First-principles data

process e⁻ + TeO2(OH)2 → TeO2(OH)⁻ + OH (DEA, gas phase) by B2GP-PLYP-D3(BJ)//ωB97X-D3(BJ) (remark: not checked against measurements) -> thermochemical threshold energy at 0 K -1.30 eV
NH3 adsorbed on hydroxylated MgO(111), with 13.1 bridging OH per nm², coverage 1.09 per nm², intact by r2SCAN+rVV10 -> deformation energy of the surface 0.08 eV, deformation energy of the adsorbate 0.00 eV, interaction energy of the deformed adsorbate and surface -0.37 eV, nonlocal dispersion term of the adsorption energy -0.10 eV, zero-point energy change on adsorption 0.06 eV, highest harmonic wavenumber of the adsorbate 3578 cm-1
oxygen interstitial close to the amorphous Al2O3/amorphous InGaZn4O7 interface, 0.3 Å into the amorphous Al2O3 from interface 2, bonded to 1 Al + 1 O at charge 0, bonded to 2 Al + 1 Ga at charge -2 by HISS (remark: one site in one model; not converged with the cell's size; the same calculation in HSE06 missed its lab check) -> transition level above valence band of amorphous InGaZn4O7 (0/-2) 2.23 eV
the reaction iPr-amd* + HCOOH* → HiPr-amd* + HCOO* on Cu(111), HiPr-amd: N,N'-diisopropylacetamidine, iPr-amd: N,N'-diisopropylacetamidinate by harmonic transition-state theory on RPBE//rev-vdW-DF2 -> log10 of the forward rate constant in s⁻¹ (200 °C, per site at unit coverages) 7.1, log10 of the forward rate constant in s⁻¹ (300 °C, per site at unit coverages) 7.8, log10 of the forward rate constant in s⁻¹ (400 °C, per site at unit coverages) 8.3, log10 of the backward rate constant in s⁻¹ (300 °C, per site at unit coverages) 2.2
e + SnOI → O + SnI+ + 2e (dissociative ionization, gas phase) by B2GP-PLYP-D3(BJ)//ωB97X-D3(BJ) (remark: not checked against measurements) -> thermochemical threshold energy at 0 K 10.18 eV
monoclinic HfO2, Ca-on-Hf substitution (Ca_Hf), net spin 1 μB at charge -1 and 0 μB at charge -2 by r2SCAN (remark: one charge is never the lowest (negative U); the host also self-traps holes; from an extrapolated curve; such barriers missed their lab check, and real ones can be far lower) -> classical capture barrier from the configuration-coordinate curves (hole capture at charge -2) 0.00 eV, Marcus capture barrier (hole capture at charge -2) 0.00 eV
amorphous InGaZnO4 cooled from the melt at 270 K/ps, Zn atom (bonded to 4 O; to 5 O without the defect; 2.35 Å from the defect) at an O vacancy (charge 0; the missing O was bonded to 1 In and 3 Zn; nearest metals In at 1.4 Å, Zn at 1.7 Å, Zn at 2.1 Å, Zn at 2.4 Å and Ga at 3.7 Å) by r2SCAN (remark: such values missed their lab check; a learned potential made the glass) -> quadrupole coupling C_Q of ⁶⁷Zn 32.0 MHz, field-gradient asymmetry η 0.68
Ga(NMe2)3 adsorbed on hydroxylated β-Ga2O3(010), with 5.8 terminal OH and 5.8 bridging OH per nm², coverage 0.73 per nm², reacted: GaC6H19N3 (with H from the surface, on Ga and O) by HSE06-D3//r2SCAN+rVV10 (remark: not checked against measurements; counts from the monomer, though the vapour can be largely dimers; other products may be lower) -> reactive adsorption energy from the gas (negative if exothermic) -2.55 eV
beta-Si3N4 (space group P63/m), interstitial B, in the lowest form on its migration path by r2SCAN (remark: a rival form or path lies close; not checked against measurements) -> lowest principal value of the elastic dipole (positive if it expands the crystal) (charge -1, Fermi level at the valence band top) 1.8 eV, middle principal value of the elastic dipole (positive if it expands the crystal) (charge -1, Fermi level at the valence band top) 18.7 eV, highest principal value of the elastic dipole (positive if it expands the crystal) (charge -1, Fermi level at the valence band top) 32.7 eV
aqueous-phase [Ru(NH3)4(H2O)2]3+, octahedral, doublet by ωB97M-V/SMD//B3LYP-D4 with no outer waters -> lowest Wiberg bond order from Ru to ammonia 0.40, highest Wiberg bond order from Ru to ammonia 0.49, lowest Wiberg bond order from Ru to water 0.33, highest Wiberg bond order from Ru to water 0.34
bare Co(0001), reaction Ru(EtCp)(NC4H4) → Ru(EtCp)* + NC4H4* (Ru(EtCp)(NC4H4) = (ethylcyclopentadienyl)(pyrrolyl)ruthenium), 0.84 nm² cell by rev-vdW-DF2//r2SCAN+rVV10 (remark: r2SCAN+rVV10 missed its lab check on barriers; crowded by its periodic images; from a constrained structure, not a true saddle; the adsorbed molecule has a nearly broken bond) -> activation barrier (from the adsorbed state) 0.92 eV
electron-impact ion-pair formation from gas-phase Hf(SH) giving Hf⁺ + SH⁻ by r2SCAN-D4//ωB97X-D3(BJ) (remark: not checked against measurements; an atom's spin-orbit lowering may be too small; the neutral has a lower form) -> thermochemical threshold energy at 0 K 8.17 eV
RuSi (space group Pm-3m, #221), Ru vacancy (V_Ru) by RPBE + dilute-defect thermodynamics (remark: the same calculation in r2SCAN missed its lab check on diffusion in compounds) -> effective (Arrhenius) formation energy at 300 °C (stoichiometric crystal) 0.66 eV, effective (Arrhenius) formation energy at 300 °C (0.2 at.% excess Ru) 1.32 eV, effective (Arrhenius) formation energy at 300 °C (0.2 at.% excess Si) 0.00 eV
gaseous ClCO, name: chloroformyl radical by PBE0-D3(BJ)//ωB97X-D3(BJ) (remark: not checked against measurements) -> vertical ionization energy 10.28 eV, vertical electron affinity 1.33 eV, adiabatic electron affinity (the anion is in loosely held pieces) 3.03 eV, anion vertical detachment energy (the anion is in loosely held pieces) 3.68 eV
gas-phase reaction Cu(C5Me5) → Cu + C5Me5 by a collision-limit estimate on r2SCAN-D4//PBE0-D3(BJ) (remark: not checked against measurements) -> log10 of an upper bound on the high-pressure rate constant in s⁻¹ (200 °C) -0.9, log10 of an upper bound on the high-pressure rate constant in s⁻¹ (300 °C) 2.3, log10 of an upper bound on the high-pressure rate constant in s⁻¹ (400 °C) 4.6
reaction Ni(CH2CHCH2)(Cp)* → Ni(CH2CHCH2)* + (Cp)* on Ni(111) by harmonic transition-state theory on RPBE//rev-vdW-DF2 (remark: the saddle is mainly another motion than the bond's breaking) -> log10 of the backward rate constant in s⁻¹ (300 °C, per site at unit coverages) -5.3, log10 of the reaction probability per collision from the gas (300 °C) -15.6
ligand-exchange pathway from Al(CH3)3 + AlI3 to Al(CH3)2I + Al(CH3)I2 in the gas phase by r2SCAN-D4//ωB97X-D3(BJ) (remark: not checked against measurements) -> reaction enthalpy at 298 K -30.8 kJ/mol
c-BP, Si-on-B substitution (Si_B), with the pure elements as reservoirs by rev-vdW-DF2 with HSE06 band edges (remark: not checked against measurements) -> formation energy with Fermi level in mid gap 2.10 eV, most stable charge with Fermi level in mid gap 1 e
densified vitreous SiO2, reaction Si-O + HF → Si-F + H-O of one molecule with one Si-O bond, at one 1.62 Å bond picked as typical, with the attacked Si bonded to 4 O, and the leaving O to 2 Si at an angle of 139° to the bond by PBE0-D3(BJ) on r2SCAN+rVV10 geometries (remark: the glass is a bond-switching model; the attacked bond doesn't fully break) -> calculated gap of the cell at Γ (at the transition state) 8.21 eV, calculated gap of the cell at Γ (in the product) 8.15 eV
three-Ga-backed N dangling-bond trap near the Si3N4-on-GaN(1-100) interface, 1.0 Å into the GaN from interface 2, total charge 0, reaction: N• + H2 → N-H + H by HSE06 (remark: one path at one site in one model; a doubtful saddle; no saddle lies above both ends; more than one step, with one saddle converged; not checked against measurements) -> reverse barrier 1.09 eV
shorted FeCAP made of (001)-oriented Pca21 ZrO2 and (0001)-oriented, tungsten-terminated WN electrodes, 8 cation planes thick, NiAs-type WN strained to fit the film, abrupt single-domain model, polarization counted from cubic fluorite, planes counted from the interface that the polarization points away from by r2SCAN+rVV10 (remark: not checked against measurements; the electrode is strained by up to 6.8%) -> density of states at the Fermi level in cation plane 7 0.0061 per eV per cation, density of states at the Fermi level in cation plane 8 0.13 per eV per cation
H-terminated Si0.5Ge0.5(001)-(2×1) at the in-plane lattice parameter of Si (−2.0% strain), reaction H* + H* → H2(g) (recombinative desorption) at the two atoms of one dimer (Si-H and Ge-H), 2.36 nm² cell by RPBE//r2SCAN+rVV10 (remark: not checked against measurements; one random arrangement of the alloy; other bonds change too; the surface rearranged as it relaxed) -> reaction energy (to the separated products) 1.25 eV, reaction energy (to the adsorbed products, before desorption) 1.27 eV, desorption energy of the gaseous product -0.02 eV
unsupported (101) nanosheet comprising 8 cationic layers of orthorhombic Pca21-Hf0.5Zr0.5O2, polar axis c, Hf and Zr in alternate planes, 1×2 cell, with 1 × (F⁻ added on the positive face and O replaced by F on the negative face) per 74 Å² cell by r2SCAN+rVV10 (remark: not checked against measurements) -> mean bond length in cation layer 7 (counted from the polarization's positive face) 2.129 Å, mean bond length in cation layer 8 (counted from the polarization's positive face) 2.072 Å
gaseous Zn(nPr)Cl by PBE0-D3(BJ) -> Zn-C distance (centre to ligand) 1.927 Å, Zn-Cl distance (centre to ligand) 2.095 Å, intrinsic atomic orbital charge on the central Zn 1.20 e, Bader charge on the central Zn 0.91 e